DFT results

Task: estimate the HSE06 on r2SCAN geometries result for an O atom (bonded to 3 In and 1 Zn; 3.89 Å from the defect) at interstitial H (charge -1; as a hydroxyl; nearest metals In at 2.5 Å, Zn at 2.6 Å, In at 2.7 Å, In at 2.9 Å and In at 2.9 Å) in amorphous In-Zn-O with In:Zn = 2:1 (remark: such values missed their lab check; a learned potential made the glass; it may ionize in a larger cell; metals trap two of the electrons, and in HSE06 such forms are almost never as stable as charge +1; includes a lasting rearrangement of the glass).
Answer: ¹⁷O quadrupole coupling constant (C_Q) 3.45 MHz

Task: estimate the HSE06 on r2SCAN geometries (VASP) result for Ge on As's site at the extrinsic stacking fault on (111) in GaAs (gallium arsenide) (space group F-43m, #216) (net charge -1, measured from its energy in the bulk on whichever side of the polar fault is lower in energy) (remark: not checked against measurements; uncertain by about 0.005 eV from the potential step across the fault).
Answer: site energy at 1.2 Å from the fault center toward the cation face (cubic stacking) 0.010 eV, segregation energy E_seg (negative if favourable) in locally hexagonal stacking, 2.0 Å from the fault centre on the anion-face side 0.014 eV and site energy E_site in cubic (ABC) stacking at a distance of 5.3 Å from the central plane of the fault in the anion-face direction 0.006 eV

Q: What does optB88-vdW//rev-vdW-DF2 give for the chlorine-transfer step Cp2ScCl* + Al(C2H5)2* → Cp2Sc* + Al(C2H5)2Cl* on Al3Sc(111) with Al/Sc termination (remark: this method puts whole depositions too far uphill)?
A: The reaction energy with each species adsorbed separately is 0.13 eV.

Task: estimate the B2GP-PLYP-D3(BJ)//ωB97X-D3(BJ) result for the gas-phase dissociative electron attachment e⁻ + AlMe3(NCMe) → AlMe2(NCMe)⁻ + CH3 (NCMe: acetonitrile) (remark: not checked against measurements).
Answer: thermochemical threshold E_th(0 K) 2.68 eV

Q: What does TASK on r2SCAN geometries give for InGaZnO4 (R3m) with Se on 2.78% of the O sites (1.4×10²¹ cm⁻³) (crystal with Ga and Zn in separate layers, periodic array of neutral dopants, site beside 1 Ga and 3 Zn, at the undoped r2SCAN lattice, site symmetry m, no spin-orbit coupling) (remark: not checked against measurements; another form is close in energy, and other methods may prefer it)?
A: The electron–dopant scattering potential (rms matrix element × cell volume) for states 0.73 Å⁻¹ apart and 1.51 eV from the band edge is 21 eV Å³.

Task: estimate the r²SCAN result for amorphous Ru80P20 (without spin, neighbours within 0.45 Å of the summed covalent radii) (remark: a learned potential made the glass).
Answer: mean P-Ru bond length 2.45 Å and mean Ru-Ru distance 2.78 Å

Q: What does r²SCAN give for the (10-15) twin in WC-type MoP (remark: a lower structure may exist)?
A: The radius of the largest interstitial hole, to the nearest nucleus is 2.10 Å.

Q: What does rev-vdW-DF2 give for AlFI3(ads) → AlFI2(ads) + I(ads) on Al-terminated γ-TiAl(110) (remark: this method missed its lab check)?
A: The E_TS − E_IS, with the adsorbed reactant as initial state is 0.47 eV.

Task: estimate the transition-state theory on CCSD(T)//PBE0-D3(BJ) result for the gas-phase reaction Rh(MeCp)(cod) + NH3 → Rh(NH2)(cod) + MeCpH (cod: 1,5-cyclooctadiene) (remark: not checked against measurements; the saddle lies below the separated products; the barrier from the reactants' complex may be much higher).
Answer: log10(k_obs/s⁻¹) under pseudo-first-order conditions, 100 Pa co-reactant, 200 °C -15.4, log10(k_obs/s⁻¹) under pseudo-first-order conditions, 100 Pa co-reactant, 300 °C -12.3 and log10(k_obs/s⁻¹) under pseudo-first-order conditions, 100 Pa co-reactant, 400 °C -10.2

Q: What does r²SCAN give for an O atom (bonded to 2 In and 2 Zn; 3.98 Å from the defect) at an O vacancy holding one H (charge +1; as H on metal; the missing O was bonded to 3 In; nearest metals In at 2.0 Å, In at 2.3 Å, In at 2.5 Å, Zn at 3.6 Å and In at 3.7 Å) in amorphous In-Ga-Zn oxide (In:Ga:Zn = 3:1:2) (remark: not checked against measurements; a learned potential made the glass; without the cell's charged background, about 0.2 eV higher per unit of positive charge; with the core hole its sign may differ)?
A: The initial-state oxygen 1s core-electron binding energy minus its mean value in the film without defects is 0.04 eV and the O 1s binding energy shift in the initial-state approximation, relative to the same atom without the defect is -0.07 eV.

Task: estimate the HSE06 on r2SCAN geometries result for an In atom (bonded to 6 O at 2.10 to 2.39 Å) in a-In–Ga–Zn–O with cation ratio In:Ga:Zn = 4:2:3 (defect-free, melt-quenched sample 1) (remark: such values missed their lab check, which had only other elements; a learned potential made the glass).
Answer: C_Q (e²qQ/h) of ¹¹⁵In -238 MHz

Task: estimate the r²SCAN result for a Si–C defect pair (SiAl–CN) in AlN (aluminum nitride) (ground-state configuration in each charge state) (remark: the pair may not be bound; not checked against measurements).
Answer: relaxation volume ΔV_rel of the +2 charge state, Fermi energy at the valence band edge 2.1 Å³, relaxation volume for q = +2, E_F at the CBM 15.6 Å³, slope of defect formation energy vs. (001) biaxial tensile strain, charge state +2, Fermi level at VBM 123 meV/%, dE_f/dε for uniaxial stress ∥ [100] (ε > 0 in tension, q = +2, E_F = E_VBM, min. over orientations) 22 meV/% and strain coefficient of the formation energy (tension positive) for uniaxial loading along [100] with free lateral relaxation, most positive over orientations, charge +2, Fermi level at E_V 89 meV/%

Task: estimate the r2SCAN with a full core hole result for an O atom (neighbours Ga at 1.86 Å (which has 4 O), Zn at 1.98 Å (4 O), In at 2.19 Å (6 O), In at 2.21 Å (5 O); 3.99 Å from the defect) at an O vacancy (charge 0; the missing O was bonded to 3 In and 1 Zn; nearest metals In at 1.7 Å, In at 1.9 Å, Zn at 2.2 Å, In at 2.7 Å and In at 3.5 Å) in a-In–Ga–Zn–O with cation ratio In:Ga:Zn = 5:1:3 (1 eV smearing, energy calibration from the experimental ZnO peak position) (remark: not checked against measurements; a learned potential made the glass).
Answer: σ_peak (O K-edge absorption, 1st of 2 peaks) 1.10 Mb and oxygen K-edge photoabsorption cross section at peak 2 of 2 0.51 Mb

Q: What does HISS give for interstitial Ag (Ag(i)) in m-HfO2 (total magnetic moment 0 μB for q = +3 and 1 μB for q = +2) (remark: such barriers missed their lab check, and real ones can be far lower)?
A: The classical activation energy for electron capture at charge +3, from the CC diagram is 2.46 eV.

Task: estimate the optB88-vdW//r2SCAN+rVV10 result for MoO2Cl2 adsorbed on a full inhibitor layer of butylphosphonic acid (bound by BuPO3H2 + OH* → PC4H10O3* + H2O; 3.4 per nm²) on amorphous TiO2 with 4.1 OH per nm² (1.46 nm² cell) (remark: not checked against measurements; one patch of a glass that a learned potential made).
Answer: molecular E_ads, negative for exothermic adsorption -0.74 eV

Task: estimate the ωB97M-V/SMD//B3LYP-D4 result for Si-Cl cleavage in Si(SiH3)3-Cl by F⁻ (halogen-etched Si cluster model, aqueous) (4 additional explicit water molecules, 1 M etchant, associative mechanism) (remark: this method missed its lab check; rough, as its top isn't a saddle).
Answer: gas-phase ΔE_el part of the activation Gibbs energy at 25 °C 109.0 kJ/mol, continuum solvation contribution to the Gibbs energy of activation at 25 °C -57.0 kJ/mol, ZPE part of the Gibbs barrier (25 °C) -4.4 kJ/mol, thermal correction to ΔH‡ at 25 °C (ZPE not included) 1.0 kJ/mol and entropic contribution (−TΔS‡) to the Gibbs free energy of activation at 25 °C -3.9 kJ/mol

Task: estimate the rev-vdW-DF2//r2SCAN+rVV10 result for the reaction HBr(g) → Br(surface) + 1/2 H2(g) on initially bare NiSi(010), in the setting Pnma, whose b is the shortest axis, after adsorbing 14.2 Br per nm² (1.13 nm² cell) (remark: not checked against measurements; a rebuilt layer, which a real surface needn't reach; the starting surface has a lower form).
Answer: integral reaction energy at this coverage, averaged from zero coverage -0.83 eV

Q: What does ωB97M-V//ωB97X-D3(BJ) give for the gas-phase ion-pair formation e⁻ + GaMe2(NH3) → GaMe(NH3)⁺ + CH3⁻ + e⁻ (remark: not checked against measurements)?
A: The thermochemical threshold E_th(0 K) is 8.23 eV.

Q: What does transition-state theory on rev-vdW-DF2//r2SCAN+rVV10 give for the reaction Ru(EtCp)(dmpd) → C14H19Ru* + H* (by C-H scission; Ru(EtCp)(dmpd) = (2,4-dimethylpentadienyl)(ethylcyclopentadienyl)ruthenium) on bare Ru(0001) surface (1.01 nm² supercell, gas pressure 10 Pa) (remark: this method missed its lab check on sticking probabilities; a lower path may exist)?
A: The log10 of the rate constant of the reverse reaction in s⁻¹ at 250 °C is 5.4 and the log10 of the reactive sticking coefficient at 250 °C is 0.0.

Task: estimate the a collision-limit estimate on ωB97M-V//PBE0-D3(BJ) result for the gas-phase reaction SiF(NMe2)3 → SiF(NMe2)2 + NMe2 (remark: not checked against measurements).
Answer: log10(k∞,max/s⁻¹) at 200 °C -27.1, log10(k∞,max/s⁻¹) at 300 °C -18.8 and log10(k∞,max/s⁻¹) at 400 °C -13.0

Task: estimate the r²SCAN result for the (111) twin boundary in monoclinic ZrO2.
Answer: shortest O-O distance 2.43 Å, shortest O-Zr distance 1.97 Å and shortest Zr-Zr distance 3.28 Å

Q: What does r2SCAN+rVV10 give for SiH2(NEt2)2 adsorbed on α-cristobalite SiO2(101) with 4.9 Si-CH3 per nm² (coverage 0.61 per nm², intact)?
A: The energy cost of deforming the surface to its adsorbed geometry is 0.03 eV, the ΔE_def of the adsorbate is 0.07 eV, the interaction term of the adsorption energy, with adsorbate and surface in their deformed geometries is -0.66 eV and the nonlocal correlation contribution to the adsorption energy (dispersion) is -0.51 eV.

Q: What does ωB97M-V//PBE0-D3(BJ) give for the gas-phase reaction SiMeCl3 + NH3 → SiCl3(NH2) + CH4 (remark: not checked against measurements; the barrier from the reactants' complex may be much higher)?
A: The H_TS − ΣH(separated reactants) at 298 K, one step is 205.6 kJ/mol, the one-step free-energy barrier at T = 298 K and p = 1 bar, measured from the isolated reactants is 249 kJ/mol, the one-step free-energy barrier at T = 500 K and p = 1 bar, measured from the isolated reactants is 280 kJ/mol and the one-step free-energy barrier at T = 700 K and p = 1 bar, measured from the isolated reactants is 311 kJ/mol.

Q: What does ωB97M-V//ωB97X-D3(BJ) give for the gas-phase protolysis Pt(MeCp)(CH3)3 + CH3CH(CH3)OH → Pt(CH3CH(CH3)O)(MeCp)(CH3)2 + CH4?
A: The ratio of the Eckart tunneling-corrected to the uncorrected rate constant for the highest TS at 100 °C is 4.6, the ratio of the Eckart tunneling-corrected to the uncorrected rate constant for the highest TS at 200 °C is 2.3, the ratio of the Eckart tunneling-corrected to the uncorrected rate constant for the highest TS at 300 °C is 1.7 and the ratio of the Eckart tunneling-corrected to the uncorrected rate constant for the highest TS at 400 °C is 1.5.